Calculated properties

When the gas-phase dissociation TeHPh⁻ → TePh + H⁻ is calculated with ωB97M-V//ωB97X-D3(BJ) (remark: not checked against measurements; the ion is at best metastable), the fragmentation energy at 0 K is 1.70 eV.
When the reaction CH3NH2* → CH3* + NH2* on Ru(0001) is calculated with r2SCAN+rVV10//rev-vdW-DF2 (remark: the same calculation in rev-vdW-DF2 missed its lab check), the activation energy from the adsorbed reactant is 2.07 eV and the E_TS − E(gas-phase reactant) is 0.55 eV.
We ran HSE06-D3(BJ)//r2SCAN+rVV10 on the reaction Ru(dmbd)(CO)3 → Ru(dmbd)(CO)2* + CO (Ru(dmbd)(CO)3 = tricarbonyl(2,3-dimethylbutadiene)ruthenium) at a full inhibitor layer of (dimethylamino)trimethylsilane (bound by SiMe3(NMe2) + H* → SiC3H9* + C2H7N; 2.8 per nm²), less one molecule per cell, on a-SiO₂ (4.1 OH/nm²) (1.45 nm² cell) (remark: not checked against measurements; from a constrained structure, not a true saddle; one patch of a glass that a learned potential made; the constraint may raise the top; the slab has a lower form; the true top may be higher) and found that its E_TS − E(separated reactants) is 2.12 eV and its transition-state energy relative to the adsorbed state is 2.82 eV.
When a free-standing (001) film of 6 cation layers cut from monoclinic (P21/c) ZrO2 (with 2 × (O added as a peroxide) on each face per 27 Å² cell) is calculated with r2SCAN+rVV10 (remark: not checked against measurements), the percentage change from bulk in the separation of cation layers 1 and 2 (labelled from the surface inwards, mean of upper and lower faces) is 1.1 %, the percentage change from bulk in the separation of cation layers 2 and 3 (labelled from the surface inwards, mean of upper and lower faces) is 1.3 % and the percentage change from bulk in the separation of cation layers 3 and 4 (labelled from the surface inwards, mean of upper and lower faces) is 1.2 %.
When H2S adsorbed on a free monolayer of WS2 (coverage 0.72 per nm², intact) is calculated with HSE06-D3//r2SCAN+rVV10 (remark: not checked against measurements), the adsorption energy, defined as E(adsorbate/surface) − E(surface) − E(free adsorbate) is -0.26 eV.
We ran ωB97M-V//ωB97X-D3(BJ) on the gas-phase dissociative ionization e⁻ + GeHF2Cl → GeF2Cl⁺ + H + 2 e⁻ (remark: not checked against measurements) and found that its thermochemical threshold at 0 K is 12.87 eV.
When AlCl2I adsorbed on Al/Ni-terminated NiAl(110) is calculated with r2SCAN+rVV10//rev-vdW-DF2 (remark: the same calculation in rev-vdW-DF2 missed its lab check on binding energies; a pose with a barely broken bond is lower; some starts fell apart, so it may be short-lived), the ΔG_ads (harmonic approximation, 200 °C, 10 Pa) is -0.68 eV, the ΔG_ads (harmonic approximation, 300 °C, 10 Pa) is -0.43 eV and the ΔG_ads (harmonic approximation, 400 °C, 10 Pa) is -0.17 eV.
We ran DFT-r2SCAN on an O atom (neighbours Zn at 1.95 Å (which has 4 O), Zn at 1.99 Å (4 O), Zn at 2.11 Å (5 O), In at 2.16 Å (6 O); 3.24 Å from the defect) at an O vacancy holding one H (charge +1; as H on metal; the missing O was bonded to 2 In and 2 Zn; nearest metals Zn at 2.2 Å, In at 2.2 Å, Zn at 2.6 Å, Zn at 2.6 Å and In at 2.7 Å) in In-Ga-Zn oxide (amorphous, 5:1:6 metal atomic ratio) (remark: not checked against measurements; a learned potential made the glass; without the cell's charged background, about 0.2 eV higher per unit of positive charge; with the core hole its sign may differ) and found that its initial-state chemical shift of the O 1s binding energy from its mean in the defect-free film is 0.08 eV and its initial-state O 1s core-level binding energy shift relative to the same atom in the defect-free structure is 0.27 eV.
When the elementary step CCHC* + * → CHC* + C* on Co(0001) is calculated with rev-vdW-DF2 (remark: the barrier may be too low, as DFT didn't follow the whole path), the transition-state C–C bond length for the bond being broken is 2.02 Å, the magnitude of the TS imaginary frequency with the slab atoms held fixed is 191 cm-1, the net charge on the adsorbate at the saddle point (Bader partitioning) is -1.20 e and the zero-point energy contribution to the forward activation barrier is -0.07 eV.
When gaseous Ru(iPrCp)2 (name: bis(isopropylcyclopentadienyl)ruthenium) is calculated with binary-encounter-Bethe (BEB) theory on Hartree-Fock orbitals with an ωB97M-V threshold (remark: not checked against measurements; Hartree-Fock's electronic state may differ from DFT's), the total electron-impact ionization cross section at 8 eV is 0.587 Å², the total electron-impact ionization cross section at 10 eV is 2.00 Å², the total electron-impact ionization cross section at 12 eV is 4.04 Å², the total electron-impact ionization cross section at 15 eV is 7.98 Å², the total electron-impact ionization cross section at 20 eV is 16.9 Å² and the total electron-impact ionization cross section at 30 eV is 30.1 Å².
We ran DFT-HSE06 on a Mg substitutional on Hf (Mg_Hf) in CdI2-type hafnium(IV) sulfide and found that its Mg–S nearest-neighbour bond length for charge 0 is 2.42 Å, its Δr(Mg) from the lattice site, q = 0 is 0.45 Å, its Mg–S nearest-neighbour bond length for charge -2 is 2.58 Å and its Δr(Mg) from the lattice site, q = -2 is 0.01 Å.
We ran scalar-relativistic CCSD(T) on an isolated pair of neutral I and Ta atoms (lowest electronic state found, spin-unrestricted) (remark: unlike r2SCAN's) and found that its difference between the numbers of majority- and minority-spin electrons at 1.5 Å is 2, its difference between the numbers of majority- and minority-spin electrons at 1.6 Å is 2, its difference between the numbers of majority- and minority-spin electrons at 1.8 Å is 2 and its difference between the numbers of majority- and minority-spin electrons at 2.2 Å is 2.
When the elementary step CH₃NH* → CH₂NH* + H* at the Al/Ir-terminated (110) surface of IrAl is calculated with r2SCAN+rVV10//rev-vdW-DF2 (remark: the same calculation in rev-vdW-DF2 missed its lab check), the activation energy from the adsorbed reactant is 0.53 eV.
When Ge–O bond cleavage in Ge(OH)₂F-OGe(OH)₃ (a cluster model of GeO₂) by H₂O₂ in aqueous solution with the reagent's O–O bond left intact (3 further explicit waters, etchant at 1 mol/L, associative path) is calculated with ωB97M-V/SMD//B3LYP-D4 (remark: this method missed its lab check), the electronic energy of the product complex relative to the isolated reactants is -44.5 kJ/mol.
We ran scalar-relativistic LDA on an isolated pair of neutral Fe and Se atoms (lowest electronic state found, head-on collision, by centre-of-mass energy) (remark: not checked against measurements) and found that its distance of closest approach at 1 eV is 1.589 Å, its distance of closest approach at 3 eV is 1.536 Å, its distance of closest approach at 10 eV is 1.411 Å, its distance of closest approach at 30 eV is 1.230 Å, its distance of closest approach at 100 eV is 0.996 Å and its distance of closest approach at 300 eV is 0.784 Å.
We ran scalar-relativistic CCSD(T) on a free pair of neutral lithium and zirconium atoms (lowest electronic state found, relative to the separate atoms) (remark: not checked against measurements) and found that its interatomic potential at 1.4 Å is 5.855 eV, its interatomic potential at 1.5 Å is 4.031 eV, its interatomic potential at 1.6 Å is 2.867 eV, its interatomic potential at 1.8 Å is 1.504 eV, its interatomic potential at 2 Å is 0.490 eV and its interatomic potential at 2.2 Å is -0.137 eV.
We ran DFT-HSE06 on interstitial Fe in β-Si3N4 (space group P63/m) (charge 0, spin 1, about S6 symmetry, nucleus: Si with 4 N at 1.73 to 1.75 Å, 2.77 Å from the atom with the most spin, mean of 6 alike) (remark: the isotropic part lacks core polarization) and found that its weakest principal silicon-29 hyperfine coupling is 0.63 MHz, its ²⁹Si principal hyperfine coupling constant (intermediate in magnitude) is 1.92 MHz and its largest-magnitude principal value of the ²⁹Si hyperfine tensor is 2.17 MHz.
We ran LDA on r2SCAN geometries on the intrinsic stacking fault on (111) in InP (space group F-43m) (under 3% tensile strain along the plane's normal, counting the work against that constant stress) and found that its −eΔφ across the fault, going toward the cation face (φ = electrostatic potential) is 0.011 eV.
When a B substitutional on Ga (B_Ga) in β-gallium sesquioxide (space group C2/m, no. 12) (tetrahedral Ga site, neutral, B relaxed off the site, 1e20 defects/cm³, averaged over directions) is calculated with r2SCAN + T-matrix and Boltzmann transport (remark: this method missed its lab check), the lattice thermal conductivity at room temperature with defect scattering from the mass difference only is 17.9 W/m-K and the LTC at room temperature with the defect modelled solely by changes in interatomic force constants is 15.9 W/m-K.
When the SiF_ads → F_ads + Si_ads step on the Si-terminated NiSi₂(111) surface is calculated with rev-vdW-DF2 (remark: not checked against measurements), the ΔE_r (each adsorbed species calculated separately) is -0.62 eV.
When the surface reaction Al(N(CH₃)₂)3(ads) + RuCl₄(ads) → Al(N(CH₃)₂)3Cl(ads) + RuCl₃(ads) on Al-terminated RuAl(100) is calculated with RPBE//rev-vdW-DF2 (remark: the barrier may be too low, as DFT didn't follow the whole path; a lower minimum lies just before the saddle; only an estimate, as no saddle converged), the reaction barrier referenced to the separately adsorbed reactants is 0.42 eV.
When [Cu(H₃SiO₄)(H₂O)₅]⁺(aq) + H₃SiO₄⁻(aq) ⇌ [Cu(H₃SiO₄)₂(H₂O)₄](aq) + H₂O (ligand, in any protonation state: silicate) is calculated with ωB97M-V/SMD//B3LYP-D4 with no outer waters (remark: this method missed its lab check; the method's mean absolute error on like measurements is 8.1 log units), the binding constant expressed as log10 K at 25 °C is 8.8 and the Δ_rG⦵(25 °C) is -50.0 kJ/mol.
We ran LAK on r2SCAN geometries on an In atom (neighbours O at 2.10, 2.10, 2.11, 2.19 and 2.20 Å; nearest metal In at 3.15 Å; 2.34 Å from the defect) at an O vacancy (charge +1; the missing O was bonded to 1 In, 2 Ga and 1 Zn; nearest metals Ga at 1.9 Å, Ga at 2.1 Å, In at 2.3 Å, Zn at 2.5 Å and Ga at 2.9 Å) in low-density amorphous InGaZnO₄ (4.75 g/cm³) (remark: not checked against measurements; a learned potential made the glass; the isotropic part lacks core polarization; this form is never the stable one in HSE06) and found that its isotropic hyperfine constant A_iso of ¹¹⁵In is 142 MHz, its ¹¹⁵In hyperfine interaction along the principal axis of weakest coupling is 138 MHz, its A_mid(¹¹⁵In) (hyperfine principal value of intermediate magnitude) is 139 MHz and its ¹¹⁵In hyperfine coupling tensor principal component (largest in magnitude) is 151 MHz.
We ran DFT-r2SCAN on an ordered substitutional alloy with Al occupying 1/8 of the Ga sites in GaN (gallium mononitride) (space group P6₃mc, no. 186) (wurtzite structure, neutral Ga7AlN8 cell of symmetry P3m1, in shear on (10-10) along [-12-10], other stresses relaxed) and found that its strain energy at 21% shear strain is 162.0 meV atom⁻¹, its strain energy at 24.5% shear strain is 211.7 meV atom⁻¹, its strain energy at 28% shear strain is 263.5 meV atom⁻¹ and its strain energy at 31.5% shear strain is 314.7 meV atom⁻¹.